{"formula": "one Mn atom on free-standing monolayer 1T-HfSe2 with one Se vacancy in the upper face", "case": "where it lands from above", "xc": "r2SCAN+rVV10", "Bader charge of Mn [e]": 0.35, "shortest Mn-Se distance [Å]": 2.58, "shortest Mn-Hf distance [Å]": 2.91}
{"formula": "intermetallic Al3Sc", "sg": "Pm-3m", "case": "Mn solute atom at an Sc lattice site, coherent TB on (111),", "xc": "r²SCAN", "Bader charge of Mn (on the site nearest the fault plane) [e]": 0.10, "distance from Mn to its nearest atom (on the site nearest the fault plane) [Å]": 2.814, "Bader charge of Mn (far from the fault) [e]": 0.06, "distance from Mn to its nearest atom (far from the fault) [Å]": 2.829, "relaxation volume (far from the fault) [Å³]": -6.5}
{"formula": "one Mn atom on free-standing monolayer h-BN with a Stone-Wales defect", "case": "where it lands from above", "xc": "r2SCAN+rVV10", "remark": "the atom heals the defect", "Bader charge of Mn [e]": 0.50, "Hirshfeld moment of Mn [μB]": 5.17, "net spin moment [μB]": 5, "shortest Mn-B distance [Å]": 2.20, "shortest Mn-N distance [Å]": 2.25}
{"formula": "hafnium nitride HfN", "sg": "Fm-3m", "case": "manganese diffusing by the vacancy mechanism, on the N sublattice, in a pair with one N vacancy", "xc": "r²SCAN", "Bader charge of Mn (at the transition state) [e]": -1.39, "magnetic moment of Mn (at the transition state) [μB]": 0.0, "relaxation volume (at the transition state) [Å³]": 17.5, "shortest Mn-N distance (at the transition state) [Å]": 1.87, "shortest Mn-Hf distance (at the transition state) [Å]": 2.31}
{"formula": "lone manganese atom on a free-standing one-layer GaS membrane with one missing S atom in the top face", "case": "as-landed position, atom supplied from below", "xc": "r2SCAN+rVV10", "Bader charge of Mn [e]": 0.77, "Hirshfeld moment of Mn [μB]": 5.49, "net spin moment [μB]": 5, "shortest Mn-S distance [Å]": 2.60}
{"formula": "InAs", "sg": "F-43m", "case": "Mn on In's site at the coherent twin boundary on (111), a rotation twin, charge -1", "xc": "r²SCAN", "Bader charge of Mn (on the site nearest the fault plane) [e]": 0.97, "distance from Mn to its nearest atom (on the site nearest the fault plane) [Å]": 2.545, "Bader charge of Mn (far from the fault) [e]": 0.97, "distance from Mn to its nearest atom (far from the fault) [Å]": 2.541}
{"formula": "tantalum nitride Ta2N", "sg": "P-31m", "case": "manganese diffusing by the vacancy mechanism, on the Ta sublattice, in a pair with one Ta vacancy", "xc": "r²SCAN", "Bader charge of Mn (at the transition state) [e]": 0.47, "magnetic moment of Mn (at the transition state) [μB]": 2.77, "relaxation volume (at the transition state) [Å³]": -5.4, "shortest Mn-N distance (at the transition state) [Å]": 2.04, "shortest Mn-Ta distance (at the transition state) [Å]": 2.54}
{"formula": "TiAl3", "sg": "I4/mmm", "case": "Mn on Al's site, the lowest of the inequivalent sites", "xc": "r²SCAN", "Bader charge of Mn [e]": -0.50, "magnetic moment of Mn [μB]": 3.53, "relaxation volume [Å³]": 0.3, "shortest Mn-Al distance [Å]": 2.68, "shortest Mn-Ti distance [Å]": 2.87}
{"formula": "one Mn atom on free-standing pristine graphene, at 4% biaxial tension", "case": "where it lands", "xc": "r2SCAN+rVV10", "Bader charge of Mn [e]": 0.68, "shortest Mn-C distance [Å]": 2.51}
{"formula": "TaSi2", "sg": "P6222", "case": "Mn migration by the vacancy mechanism, on Ta's site, paired with a vacancy of Ta", "xc": "r²SCAN", "Bader charge of Mn (in the lowest state) [e]": 0.36, "magnetic moment of Mn (in the lowest state) [μB]": 2.08, "relaxation volume (in the lowest state) [Å³]": -11.0, "shortest Mn-Si distance (in the lowest state) [Å]": 2.52, "shortest Mn-Ta distance (in the lowest state) [Å]": 3.20}
{"formula": "intermetallic CuAl2", "sg": "I4/mcm", "case": "Mn_Cu", "xc": "r²SCAN", "Bader charge of Mn [e]": -1.91, "magnetic moment of Mn [μB]": 2.70, "relaxation volume [Å³]": 2.8, "shortest Mn-Cu distance [Å]": 2.42, "shortest Mn-Al distance [Å]": 2.56}
{"formula": "zinc sulfide ZnS", "sg": "F-43m", "case": "Mn_Zn at the (111) intrinsic stacking fault, in the q = 0 charge state", "xc": "r²SCAN", "Bader charge of Mn (on the site nearest the fault plane) [e]": 1.23, "distance from Mn to its nearest atom (on the site nearest the fault plane) [Å]": 2.397, "Bader charge of Mn (far from the fault) [e]": 1.23, "distance from Mn to its nearest atom (far from the fault) [Å]": 2.393, "relaxation volume (far from the fault) [Å³]": 4.2}
{"formula": "intermetallic NiAl", "sg": "Pm-3m", "case": "Mn substituting for Ni at the (110) antiphase boundary, 1/2[1-11] translation, with the structure then moved off ideal parallel to the fault plane", "xc": "r²SCAN", "Bader charge of Mn (on the site nearest the fault plane) [e]": -0.61, "distance from Mn to its nearest atom (on the site nearest the fault plane) [Å]": 2.526, "Bader charge of Mn (far from the fault) [e]": -0.86, "distance from Mn to its nearest atom (far from the fault) [Å]": 2.54, "relaxation volume (far from the fault) [Å³]": 4.5}
{"formula": "CdSe", "sg": "P63mc", "case": "Mn on Cd's site at the I2 stacking fault on (0001), charge 0", "xc": "r²SCAN", "Bader charge of Mn (on the site nearest the fault plane) [e]": 1.14, "distance from Mn to its nearest atom (on the site nearest the fault plane) [Å]": 2.554, "Bader charge of Mn (far from the fault) [e]": 1.15, "distance from Mn to its nearest atom (far from the fault) [Å]": 2.555, "relaxation volume (far from the fault) [Å³]": -7.6}